{"formula": "a polycrystalline bcc W interconnect line with a 0.5 nm nonconducting liner", "case": "trench twice as deep as wide, 295 K, diffuse walls, grains as long as the conductor is wide", "xc": "PBEsol + a Boltzmann-Landauer line model", "remark": "not checked against measurements; some of the line model's inputs missed their lab checks", "resistance per unit length for a 8 nm wide trench [Ω/μm]": 3040, "resistance per unit length for a 10 nm wide trench [Ω/μm]": 1530, "resistance per unit length for a 15 nm wide trench [Ω/μm]": 462, "resistance per unit length for a 20 nm wide trench [Ω/μm]": 205, "resistance per unit length for a 50 nm wide trench [Ω/μm]": 18.4}
{"formula": "wurtzite GaN", "case": "defect pair of a vacancy on the N sublattice and N-site F, in the lowest form on its migration path", "xc": "PBEsol", "remark": "the pair may not be bound; a rival form or path lies close; not checked against measurements", "lowest diagonal component of the elastic dipole tensor in its principal axes, for charge state +3 and a Fermi level at the valence band edge (positive if it swells the crystal) [eV]": 5.0, "median eigenvalue of P_ij for q = +3 and E_F = E_v (positive = lattice expansion) [eV]": 9.6, "largest elastic dipole eigenvalue at charge +3, Fermi energy at the valence-band maximum (positive if the lattice expands) [eV]": 12.2}
{"formula": "O₃ adsorbed on α-quartz SiO₂(0001) with 9.7 × 10¹⁴ geminal silanols per cm²", "case": "coverage 0.70 per nm², intact", "xc": "r²SCAN+rVV10", "surface deformation energy [eV]": 0.09, "energy cost of distorting the adsorbate from its free geometry to its adsorbed geometry [eV]": 0.00, "interaction energy (E_int) of the distorted fragments, adsorbate and surface [eV]": -0.36, "nonlocal vdW term of the adsorption energy [eV]": -0.14, "change in zero-point energy upon adsorption [eV]": 0.03, "highest harmonic ν̃ of the adsorbate [1/cm]": 1234}
{"formula": "magnesium-doped tetragonal ZrO₂ (space group P42/nmc) with Mg on 6.25% of its cation sites and compensating vacancies on 3.12% of its O sites", "case": "stress-free, one quasi-random Zr30Mg2O62 cell", "xc": "LDA", "remark": "not checked against measurements", "mean high-frequency relative permittivity": 5.41}
{"formula": "one Si atom on free-standing graphene with a divacancy", "xc": "r²SCAN+rVV10", "remark": "r2SCAN+rVV10 missed the one such barrier measured; a trap on the path costs more to leave; only between two bound sites, not for getting free", "activation energy for crossing the sheet from the site where it lands [eV]": 0.32}
{"formula": "reaction Ir(C2H4)2(acac)* → Ir(C2H4)(acac)* + C2H4* on Ir(111)", "case": "acac: acetylacetonate", "xc": "harmonic transition-state theory on RPBE//rev-vdW-DF2", "remark": "it probably has a faster way to split; DFT didn't follow the whole path; the reactant is unbound in this method, so this means little", "log10 k_f(200 °C) in s⁻¹": 7.4, "log10 k_f(300 °C) in s⁻¹": 8.3, "log10 k_f(400 °C) in s⁻¹": 9.0}
{"formula": "InGaZnO₄ quenched into the amorphous state at 3 K ps⁻¹", "case": "hydroxyl's O at interstitial H (charge -1; with two electrons trapped on metals)", "xc": "HSE06 on r²SCAN geometries", "remark": "such values missed their lab check; a learned potential made the glass; some sites may ionize in a larger cell; some sites aren't minima in HSE06; most sites include a lasting rearrangement of the glass; most sites are probably less stable than at charge +1", "unsigned ¹⁷O QCC (C_Q), avg. of 28 sites [MHz]": 5.58, "unsigned ¹⁷O QCC (C_Q), min. over 28 sites [MHz]": 3.16, "largest absolute ¹⁷O quadrupole coupling constant C_Q among 28 sites [MHz]": 7.66, "standard deviation (1σ) of the magnitude of the ¹⁷O quadrupolar coupling constant C_Q over 28 sites [MHz]": 1.13, "site-averaged magnitude of C_Q for ¹⁷O coordinated to 1 Ga and 1 Zn (3 sites) [MHz]": 6.37, "site-averaged magnitude of C_Q for ¹⁷O coordinated to 2 In and 1 Zn (3 sites) [MHz]": 4.44}
{"formula": "amorphous In-Zn oxide (In:Zn = 1:3)", "case": "O atom (bonded to 4 Zn; 3.54 Å from the defect) at an O vacancy holding one H (charge +1; as H on metal; the missing O was bonded to 1 In and 3 Zn; nearest metals In at 1.9 Å, Zn at 2.0 Å, Zn at 2.0 Å, Zn at 2.3 Å and Zn at 3.4 Å)", "xc": "LAK on r²SCAN geometries", "remark": "such values missed their lab check; a learned potential made the glass; includes a lasting rearrangement of the glass; the sign means little, as η is near 1", "¹⁷O quadrupole coupling C_Q (eQV_zz/h) [MHz]": 3.26}
{"formula": "perovskite BaTiO₃ with 2 substitutional Al_Ti and 1 V_O in 8 formula units", "case": "lowest arrangement found, stress-free, space group P4mm, pseudocubic axes a ≤ b ≤ c", "xc": "r²SCAN+rVV10", "remark": "not checked against measurements; includes local shifts around the defects", "mean Ti polar displacement ⟨u_a⟩ [Å]": 0.000, "average polar displacement of Ti along b [Å]": 0.000, "c component of the average Ti polar displacement [Å]": 0.152}
{"formula": "B-Ta₂O₅", "case": "As at an interstitial site, with the pure elements as reservoirs", "xc": "HSE06", "remark": "a lower state may be missing; not checked against measurements", "defect formation energy at the valence band maximum (q = +3) [eV]": -6.12, "defect formation energy at the valence band maximum (q = -1) [eV]": 8.75}
{"formula": "amorphous WO₃ with an OH density of 4.1 nm⁻², as a model of native W oxide", "case": "reaction MoF6 → MoF5* + F*, 1.46 nm² cell, gas at 10 Pa", "xc": "transition-state theory on optB88-vdW//r²SCAN+rVV10", "remark": "r2SCAN+rVV10 missed its lab check on sticking probabilities; from a constrained structure, not a true saddle; one patch of a glass that a learned potential made; with estimated vibrations", "log10[k(250 °C)/s⁻¹] for the adsorbed precursor state reacting": 12.7, "log10 of the reverse rate constant in s⁻¹ at 250 °C": 10.1, "log10(r_fwd / s⁻¹) per site at 250 °C, reverse reaction neglected": 4.2}
{"formula": "amorphous HfO₂ surface with an OH density of 6.7 nm⁻²", "case": "reaction O-H* + Hf(MeCp)2Me(OMe) → O-Hf(MeCp)2(OMe)* + CH4 (Hf(MeCp)2Me(OMe) = methoxo(methyl)bis(methylcyclopentadienyl)hafnium) at a full inhibitor layer of trimethoxy(propyl)silane (bound by Si(nPr)(OMe)3 + H* → SiC5H13O2* + CH4O; 2.5 per nm²), less one molecule per cell,, 1.19 nm² cell, gas at 10 Pa", "xc": "transition-state theory on HSE06-D3(BJ)//r²SCAN+rVV10", "remark": "not checked against measurements; a spectator ligand has slipped on or left its metal; one patch of a glass that a learned potential made; with estimated vibrations", "log10 of the net turnover frequency in s⁻¹ at 150 °C, neglecting competing reactions": -15.5, "log10 of the net turnover frequency in s⁻¹ at 250 °C, neglecting competing reactions": -13.4, "log10 of the net turnover frequency in s⁻¹ at 350 °C, neglecting competing reactions": -12.0}
{"formula": "Pd₃TlH", "sg": "Pm3̄m", "case": "r2SCAN structure", "xc": "r²SCAN with spin–orbit coupling + Boltzmann transport with a constant relaxation time", "remark": "the same calculation in r2SCAN missed its lab check on Hall coefficients for a constant mean free path; the mean Hall coefficient's sign depends on the scattering that is assumed", "low-field Hall coefficient R_0 at T = 295 K [×10⁻¹⁰ m³/C]": -6.75}
{"formula": "beta-Si₃N₄", "sg": "P6₃/m", "case": "Si-site Zr, charge -1, spin 1/2, about Cs symmetry, nucleus: Si with 4 N at 1.66 to 1.77 Å, 2.94 Å from the atom with the most spin", "xc": "PBEsol on HSE06 geometries", "remark": "the isotropic part lacks core polarization", "²⁹Si isotropic hyperfine coupling constant [MHz]": -28.7, "anisotropic ²⁹Si hyperfine constant b (A∥ = a + 2b) [MHz]": -0.96}
{"formula": "HfSiO4", "sg": "I41/amd", "case": "Si on Hf's site, charge +2, spin 1, about C1 symmetry, nucleus: O with 1 Si at 1.72 Å and 1 Hf at 2.38 Å, with the most spin", "xc": "HSE06", "remark": "a lower, rearranged state exists", "oxygen-17 hyperfine interaction tensor eigenvalue closest to zero [MHz]": 40.8, "¹⁷O HFC principal value A_ii (second largest in magnitude) [MHz]": 42.4, "principal component of A(¹⁷O) with the largest absolute value [MHz]": -152, "core correction A_1c to the ¹⁷O Fermi-contact hyperfine coupling [MHz]": 54.8}
{"formula": "a-In–Ga–Zn–O with cation ratio In:Ga:Zn = 1:2:1", "case": "O atom (bonded to 2 Ga and 1 Zn; 3.95 Å from the defect) at interstitial H (charge -1; as a hydroxyl; nearest metals Ga at 2.4 Å, Zn at 2.5 Å, Zn at 2.5 Å, In at 2.6 Å and Ga at 2.8 Å)", "xc": "HSE06 on r²SCAN geometries", "remark": "such values missed their lab check; a learned potential made the glass; metals trap two of the electrons, and in HSE06 such forms are almost never as stable as charge +1", "¹⁷O quadrupole coupling C_Q (eQV_zz/h) [MHz]": 5.64}
{"formula": "TiCp(NH)Cl adsorbed on N/Ti-terminated TiN(100)", "xc": "optB88-vdW//rev-vdW-DF2", "remark": "the same calculation in rev-vdW-DF2 missed its lab check", "formation energy relative to Ti(s), CH₄(g), HCl(g), NH₃(g) and H₂(g) [eV]": 0.67}
{"formula": "helium–technetium neutral-atom pair in isolation", "case": "lowest electronic state found, classical scattering by the repulsive part of the potential, by centre-of-mass energy", "xc": "scalar-relativistic LDA", "remark": "not checked against measurements", "momentum-transfer cross section at 100 eV [Å²]": 1.54, "momentum-transfer cross section at 300 eV [Å²]": 0.798, "momentum-transfer cross section at 1000 eV [Å²]": 0.327, "momentum-transfer cross section at 3000 eV [Å²]": 0.115}
{"formula": "hydroxylated (101̄0) surface of wurtzite ZnO (3.0 terminal OH/nm², 3.0 bridging OH/nm², 3.0 H₂O/nm²)", "case": "band of the rock of OH2 bonded to Zn (mixed with the wag of OH2 bonded to Zn; bend of OH bonded to three Zn; 4 modes per cell), 1.3 nm² cell", "xc": "r²SCAN+rVV10", "remark": "such values missed their lab check in r2SCAN+rVV10", "intensity-weighted harmonic frequency ΣI_iω_i/ΣI_i [1/cm]": 1026, "harmonic vibrational frequency upon H-to-D isotopic substitution [1/cm]": 736}
{"formula": "OSG (SiCOH) with a Si-CH₂-Si to Si-O-Si ratio of 1:3 (Si₃₂C₁₆O₄₈H₃₂ cell)", "case": "one HCl molecule, at one cell's bottleneck, in a ring of 9 Si, 3 C and 6 O atoms, centred 0.81 Å from the nearest atom of the undisturbed glass, closest contact H to O 1.61 Å, at the transition state", "xc": "r²SCAN+rVV10", "remark": "the glass is a bond-switching model; the top is approximate, as no saddle converged", "highest harmonic frequency of the guest (host atoms fixed) [1/cm]": 2410, "harmonic vibrational frequency of the guest's 2nd highest mode with the glass atoms frozen [1/cm]": 720, "guest harm. vib. freq. (3rd highest, glass fixed) [1/cm]": 480, "4th highest harmonic frequency from the guest-only partial Hessian [1/cm]": 230, "5th highest harmonic frequency from the guest-only partial Hessian [1/cm]": 200}
{"formula": "amorphous Ga-Zn oxide (Ga:Zn = 1:2)", "case": "O atom (bonded to 3 Zn; 2.69 Å from the defect) at an O vacancy holding one H (charge +1; as H on metal; the missing O was bonded to 1 Ga and 3 Zn; nearest metals Ga at 1.8 Å, Zn at 1.9 Å, Zn at 2.4 Å, Zn at 3.0 Å and Zn at 3.2 Å)", "xc": "r2SCAN", "remark": "not checked against measurements; a learned potential made the glass; without the cell's charged background, about 0.2 eV higher per unit of positive charge; with the core hole its sign may differ", "initial-state O 1s core-level binding energy shift relative to the O average in the defect-free film [eV]": -0.53, "initial-state O 1s core-level binding energy shift relative to the same atom in the defect-free structure [eV]": 0.00}
{"formula": "amorphous Al₂O₃ surface with an OH density of 7.2 nm⁻²", "case": "reaction [C2H2N3]* + Mo(CO)6 → [C2H2N3]Mo(CO)5* + CO at a full inhibitor layer of 1,2,4-triazole (bound by triazole + OH* → C2H2N3* + H2O; 2.7 per nm²), less one molecule per cell,, 1.11 nm² cell", "xc": "rev-vdW-DF2//r²SCAN+rVV10", "remark": "not checked against measurements; one patch of a glass that a learned potential made; the slab has a lower form", "ΔE_r for forming the adsorbed products from the non-interacting reactants [eV]": 0.00}
{"formula": "O_i near the a-HfO₂/a-In₃GaZn₂O₈ interface", "case": "0.4 Å into the amorphous In3GaZn2O8 from interface 1, bonded to 1 Hf + 1 O + 2 Zn at charge 0, bonded to 2 In + 2 Zn at charge -2", "xc": "HISS", "remark": "one site in one model; shallow levels aren't counted", "equilibrium trap charge state with E_F at E_v of a-In₃GaZn₂O₈ [e]": 0.00, "stable charge q with the Fermi energy at the amorphous In₃GaZn₂O₈ conduction-band edge [e]": -2}
{"formula": "selenium–molybdenum neutral-atom pair in isolation", "case": "lowest electronic state found, relative to the separate atoms", "xc": "scalar-relativistic MP2", "remark": "not checked against measurements", "pair interaction energy at an interatomic distance of 1 Å [eV]": 169.1, "pair interaction energy at an interatomic distance of 1.1 Å [eV]": 108.6, "pair interaction energy at an interatomic distance of 1.3 Å [eV]": 44.58, "pair interaction energy at an interatomic distance of 1.4 Å [eV]": 27.45, "pair interaction energy at an interatomic distance of 1.5 Å [eV]": 15.81, "pair interaction energy at an interatomic distance of 1.6 Å [eV]": 8.277}
{"formula": "Mo(110) (clean surface)", "case": "reaction C2H5S* + H2 → EtSH + H* at a full inhibitor layer of ethanethiol (bound by EtSH → C2H5S* + ½ H2; 5.9 per nm²), 1.54 nm² cell, gas at 10 Pa", "xc": "transition-state theory on optB88-vdW//r²SCAN+rVV10", "remark": "r2SCAN+rVV10 missed its lab check on layers' densities and losses; a higher saddle may lie on the way; an unconfirmed saddle; the loss may only thin the layer; with estimated vibrations", "log10 of the net turnover frequency in s⁻¹ at 150 °C, neglecting competing reactions": -11.5, "log10 of the net turnover frequency in s⁻¹ at 250 °C, neglecting competing reactions": -7.9, "log10 of the net turnover frequency in s⁻¹ at 350 °C, neglecting competing reactions": -5.6, "log10 of the net turnover frequency in s⁻¹ at 450 °C, neglecting competing reactions": -4.1}
{"formula": "monoclinic (P21/c) ZrO₂ where Y occupies 6.25% of the cation sites and F occupies 3.12% of the anion sites", "case": "stress-free, one quasi-random Zr30Y2O62F2 cell", "xc": "r²SCAN+rVV10", "mean Bader net atomic charge on yttrium [e]": 2.25, "mean Bader net atomic charge on zirconium [e]": 2.68, "mean Bader net atomic charge on oxygen [e]": -1.35, "mean Bader net atomic charge on fluorine [e]": -0.81}
{"formula": "polar orthorhombic Hf₀.₅Zr₀.₅O₂ (space group Pca2₁)", "case": "(001) film at -3% biaxial strain, one quasi-random Hf16Zr16O64 cell, uniform polarization reversal with the polar and spacer layers swapping roles", "xc": "HSE06 on r²SCAN+rVV10 geometries", "remark": "not checked against measurements", "ferroelectric switching barrier [meV per formula unit]": 61.7}
{"formula": "amorphous Ga-Zn-O with Ga:Zn = 2:1", "case": "Ga atom (bonded to 4 O; 4.00 Å from the defect) at an O vacancy holding two H (charge 0; as two H on metals; the missing O was bonded to 3 Ga; nearest metals Ga at 1.6 Å, Ga at 2.2 Å, Ga at 3.1 Å, Zn at 3.2 Å and Ga at 3.3 Å)", "xc": "HSE06 on r²SCAN geometries", "remark": "such values missed their lab check; a learned potential made the glass", "⁷¹Ga quadrupole coupling C_Q (eQV_zz/h) [MHz]": -15.7}
{"formula": "amorphous In-Ga-O with In:Ga = 2:1", "case": "O atom (bonded to 1 In and 2 Ga at 1.85 to 2.21 Å), defect-free, quenched sample 1", "xc": "HSE06 on r²SCAN geometries", "remark": "such values missed their lab check; a learned potential made the glass", "¹⁷O quadrupole coupling C_Q (eQV_zz/h) [MHz]": 5.74}
{"formula": "anatase-phase TiO₂ in which zirconium replaces 4 of the titanium atoms in 8 formula units", "case": "one quasi-random cell, stress-free, space group P21, the ideal anatase cell's axes a ≤ b", "xc": "LDA", "remark": "not checked against measurements; functionals disagree on how polar it is; includes local shifts around the defects", "mean Ti polar displacement ⟨u_a⟩ [Å]": 0.017, "average polar displacement of Ti along b [Å]": 0.017, "c component of the average Ti polar displacement [Å]": 0.000, "ionic polarization calculated from formal charges [μC cm⁻²]": 0.5}
{"formula": "amorphous Ga-Zn-O with Ga:Zn = 5:1", "case": "O atom (bonded to 3 Ga; 3.26 Å from the defect) at an O vacancy holding two H (charge 0; as two H on metals; the missing O was bonded to 2 Ga and 2 Zn; nearest metals Zn at 1.8 Å, Ga at 2.0 Å, Ga at 2.1 Å, Zn at 2.3 Å and Ga at 3.3 Å)", "xc": "HSE06 on r²SCAN geometries", "remark": "such values missed their lab check; a learned potential made the glass", "¹⁷O quadrupole coupling C_Q (eQV_zz/h) [MHz]": 5.93}
{"formula": "gaseous MoF6⁻", "case": "doublet, anion of: molybdenum hexafluoride", "xc": "ωB97X-D3(BJ)", "shortest center-to-ligand Mo-F distance [Å]": 1.850, "longest center-to-ligand Mo–F distance [Å]": 1.901, "smallest F–Mo–F valence angle [degrees]": 90, "θ_max(F–Mo–F) [degrees]": 180}